Simulation summary

1. TiSiC2 (P63mc), Bi substituting for Ti, 25% Bi: r2SCAN0 (remark: doubtful: the k-mesh, or the interpolation on it, may be too coarse) net magnetic moment of the simulation cell (spin only) 0.041 μB, largest local magnetic moment (spin contribution) 0.031 μB
2. GaBSb2 (P-4m2), neutral B interstitial, 64-atom cell: HSE03 (remark: doubtful) net magnetic moment of the simulation cell (spin only) 1.004 μB
3. perovskite potassium magnesium fluoride, neutral K vacancy, 40-atom cell: DFT (PBE) (remark: doubtful) net magnetic moment of the simulation cell (spin only) 0.243 μB, largest local magnetic moment (spin contribution) 0.010 μB
4. ordered MoS0.5Se1.5 (P3m1), neutral Mo vacancy (next to 3 S and 3 Se), 24-atom cell: DFT (PBE) (remark: doubtful) net magnetic moment of the simulation cell (spin only) 0.200 μB, largest local magnetic moment (spin contribution) 0.035 μB
5. B2PAs (P-4m2), neutral H interstitial, 32-atom cell: DFT-LDA (remark: doubtful: the moment doesn't fit the electron count, so bands are partly filled on this k-mesh) net magnetic moment of the simulation cell (spin only) 0.892 μB, largest local magnetic moment (spin contribution) 0.412 μB
6. ordered Ge1.5Si1.5N4 (P-6), O incorporated on the N sublattice (next to 3 Si), 1 in 16: DFT (PBE) (remark: doubtful) net magnetic moment of the simulation cell (spin only) 0.499 μB, largest local magnetic moment (spin contribution) 0.013 μB
7. Ba2ZrSnO6 (P4/mmm), neutral Ba vacancy, 30-atom cell: DFT (PBE) (remark: doubtful: the moment doesn't fit the electron count, so bands are partly filled on this k-mesh) net magnetic moment of the simulation cell (spin only) 1.21 μB, largest local magnetic moment (spin contribution) 0.112 μB
8. ordered W0.5Mo0.5S0.5Te1.5 (P3m1), Ta incorporated on the Mo sublattice, 1 in 4: r2SCAN0 (remark: doubtful) net magnetic moment of the simulation cell (spin only) 0.500 μB, largest local magnetic moment (spin contribution) 0.109 μB
9. ordered Sc0.75Al0.25N (R-3m), Hg incorporated on the Al sublattice, 1 in 4: DFT (PBE) net magnetic moment of the simulation cell (spin only) 0.938 μB, largest local magnetic moment (spin contribution) 0.135 μB
10. ScLaBiFeO6 (R3), neutral interstitial F atom, 30-atom cell: DFT (PBEsol) (remark: not the ground state) net magnetic moment of the simulation cell (spin only) 8 μB, largest local magnetic moment (spin contribution) 3.733 μB
11. YSc3In2N6 (Pmm2), neutral Sc vacancy (site 1 of 3), 24-atom cell: DFT (PBE) (remark: doubtful) net magnetic moment of the simulation cell (spin only) 0.435 μB, largest local magnetic moment (spin contribution) 0.167 μB
12. NbPO5 (P4/nmm), Hf substituting for Nb, 1 in 4: DFT (PBE) net magnetic moment of the simulation cell (spin only) 0.926 μB, largest local magnetic moment (spin contribution) 0.376 μB